DFT results

α-alumina in R-3c, pair made of germanium incorporated on the aluminum sublattice and nitrogen incorporated on the oxygen sublattice, charge 0, atom: Ge with 1 N at 1.79 Å and 5 O at 1.88 to 2.04 Å, part of the defect / r²SCAN / net Bader charge on Ge in the ground state: 2.40 e
Ru(acac)2(CO)2 adsorbed on Al-terminated RuAl(100), acac: acetylacetonate / rev-vdW-DF2 / smallest bond length between Ru of the adsorbate and Al of the surface: 2.95 Å / smallest bond length between O of the adsorbate and Al of the surface: 1.82 Å / longest C-C bond length in the adsorbate: 1.51 Å / longest carbon-oxygen bond length in the adsorbate: 1.36 Å / longest ruthenium-carbon bond length in the adsorbate: 2.30 Å
180° (100) wall between ferroelectric domains of Pca21 orthorhombic ZrO2, with the tetragonal pattern reversed and the polar layers in register, at -1% biaxial strain across the polar axis / HSE06 on r2SCAN+rVV10 geometries (remark: not checked against measurements) / theoretical E_g (of a single domain, on the supercell's k-mesh): 5.5 eV / theoretical E_g (with the walls, on the supercell's k-mesh): 5.3 eV / VBM energy measured from the VBM of a single domain: 0.10 eV / conduction band offset relative to a single domain: -0.10 eV
amorphous In-Ga oxide (In:Ga = 2:1), O atom (bonded to 3 In and 1 Ga; 3.69 Å from the defect) at an O vacancy holding two H (charge +2; as one H on metal and a hydroxyl; the missing O was bonded to 4 In; nearest metals In at 2.1 Å, In at 2.2 Å, In at 2.3 Å, In at 2.6 Å and In at 3.6 Å) / r²SCAN (remark: not checked against measurements; a learned potential made the glass; without the cell's charged background, about 0.2 eV higher per unit of positive charge; with the core hole its sign may differ) / O 1s BE shift (initial state only) vs. mean O BE of the defect-free film: 0.34 eV / ΔE_B(O 1s, initial state) with respect to the same site in the defect-free cell: 0.26 eV
amorphous SiO2 with a methylated surface, used as a model of SiOCH, having 2.8 Si-CH3 and 1.4 OH per square nanometer, reaction O-H* + Ru(chd)(CO)3 → O-Ru(CO)3(chd·H)* (Ru(chd)(CO)3 = tricarbonyl(1,3-cyclohexadiene)ruthenium) at a full inhibitor layer of acetic acid (bound by AcOH + OH* → C2H3O2* + H2O; 0.7 per nm²), surface cell area 1.45 nm², p = 10 Pa / transition-state theory on r2SCAN+rVV10 (remark: not checked against measurements; a higher saddle may lie on the way; an unconfirmed saddle; one patch of a glass that a learned potential made; the product can fall back, so it assumes a further step that takes 1 s; the slab may have a lower form; with estimated vibrations) / log₁₀ of the net reaction rate per surface site (s⁻¹) at 150 °C, side reactions ignored: -39.2 / log₁₀ of the net reaction rate per surface site (s⁻¹) at 250 °C, side reactions ignored: -34.7 / log₁₀ of the net reaction rate per surface site (s⁻¹) at 350 °C, side reactions ignored: -31.7
free-standing (011) slab of polar orthorhombic (Pca21) Hf0.5Zr0.5O2 with 7 cation layers, [001] polar axis, Hf and Zr on alternating atomic planes, pristine surfaces / r2SCAN+rVV10 (remark: not checked against measurements; it may have no barrier to the lower form; only metastable) / average bond length in cation layer 1 from the positive polar surface: 2.077 Å / average bond length in cation layer 2 from the positive polar surface: 2.144 Å / average bond length in cation layer 3 from the positive polar surface: 2.112 Å / average bond length in cation layer 4 from the positive polar surface: 2.127 Å / average bond length in cation layer 5 from the positive polar surface: 2.124 Å / average bond length in cation layer 6 from the positive polar surface: 2.135 Å
bare bixbyite In2O3(111), reaction MoO2Cl2 → MoO2Cl* + Cl* (dissociative adsorption), 1.78 nm² surface cell / ωB97M-V//r2SCAN+rVV10 (remark: not checked against measurements) / adsorption energy of the reactant before it reacts (negative values mean binding): -1.90 eV / reaction energy relative to the separated reactants: -2.84 eV / reaction energy relative to the separated reactants, product at the best site found: -3.22 eV
MgO (magnesium oxide), pair made of nitrogen incorporated on the oxygen sublattice and a vacant magnesium site, minimum-energy configuration at every charge state / r²SCAN (remark: not checked against measurements) / ΔV_rel (q = -2, E_F = E_V): 6.9 Å³ / defect relaxation volume in charge state -2 at E_F = E_CBM: -12.7 Å³
a-In-Ga-O (cation ratio In:Ga = 1:1), Ga atom (neighbours O at 1.84, 1.95, 2.02 and 2.06 Å; nearest metal Ga at 2.73 Å; 1.74 Å from the defect) with the most spin in its sphere at an O vacancy (charge +1; the missing O was bonded to 1 In and 2 Ga; nearest metals Ga at 1.7 Å, Ga at 1.8 Å, In at 2.5 Å, In at 3.5 Å and In at 3.8 Å) / r²SCAN (remark: not checked against measurements; a learned potential made the glass; this method's Ga and In couplings were 30 to 70% too small in two measured radicals; the isotropic part lacks core polarization; this form is never the stable one in HSE06) / Fermi contact term of the ⁶⁹Ga nucleus: 1307 MHz / ⁶⁹Ga principal HFCC (smallest in magnitude): 1252 MHz / ⁶⁹Ga hyperfine tensor eigenvalue of second-largest magnitude: 1253 MHz / principal ⁶⁹Ga hyperfine coupling constant of largest magnitude: 1416 MHz
amorphous InGaZnO4 of low density (5.53 g/cm³), O atom (bonded to 1 In, 1 Ga and 2 Zn; 3.09 Å from the defect) at interstitial H (charge -1; as H on metal; nearest metals Zn at 1.7 Å, Zn at 1.9 Å, Zn at 2.1 Å, Ga at 2.7 Å and Zn at 2.7 Å) / r²SCAN (remark: not checked against measurements; a learned potential made the glass; usually not the lowest form at this charge; without the cell's charged background, about 0.2 eV higher per unit of positive charge; with the core hole its sign may differ) / O 1s BE shift (initial state only) vs. mean O BE of the defect-free film: -0.20 eV / ΔE_B(O 1s, initial state) with respect to the same site in the defect-free cell: -0.12 eV
diamond cubic Si in Fd-3m, N on Si's site next to interstitial O, in its lowest form at each charge / HSE06 / formation energy change ΔE_form at the VBM for defect charge +1 and a -1.5% hydrostatic change in cell volume: -146 meV / formation energy change ΔE_form at the VBM for defect charge +1 and a +1.5% hydrostatic change in cell volume: 139 meV / formation energy relative to the unstrained crystal at -2% biaxial strain in the (001) plane, most stable orientation, defect charge +1, Fermi energy at the valence band edge: -178 meV / formation energy relative to the unstrained crystal at +2% biaxial strain in the (001) plane, most stable orientation, defect charge +1, Fermi energy at the valence band edge: 370 meV / change in defect formation energy at -1% strain under uniaxial stress along [110] for charge state +1, most favorable orientation, Fermi level at the VBM: -34 meV / change in defect formation energy at +1% strain under uniaxial stress along [110] for charge state +1, most favorable orientation, Fermi level at the VBM: 50 meV
gaseous Ta(NH2)5, name: pentaamidotantalum / binary-encounter-Bethe (BEB) theory on Hartree-Fock orbitals with an ωB97M-V threshold (remark: not checked against measurements; Hartree-Fock's electronic state may differ from DFT's) / Maxwellian electron-impact ionization rate coefficient at T_e = 2 eV: 5.7e-16 m³/s / Maxwellian electron-impact ionization rate coefficient at T_e = 3 eV: 4.1e-15 m³/s / Maxwellian electron-impact ionization rate coefficient at T_e = 5 eV: 2.5e-14 m³/s / Maxwellian electron-impact ionization rate coefficient at T_e = 10 eV: 1.2e-13 m³/s